First-principles data

Task: estimate the DFT-HSE06 result for a C interstitial (Cᵢ) in zinc blende ZnSe.
Answer: nearest-neighbour distance dNN of C (neighbour: Se), charge +3 1.89 Å, nearest-neighbour distance dNN of C (neighbour: Se), charge +2 1.86 Å, nearest-neighbour distance dNN of C (neighbour: Se), charge +1 1.74 Å, nearest-neighbour distance dNN of C (neighbour: Se), charge 0 1.81 Å and nearest-neighbour distance dNN of C (neighbour: Se), charge -1 1.89 Å

Q: What does DFT-HSE06 give for C on Mo's site in 2H-MoSe2 (space group P63/mmc)?
A: The nearest-neighbour distance dNN of C (neighbour: Se), charge -2 is 1.97 Å and the off-center distance of the C dopant, charge state -2 is 0.82 Å.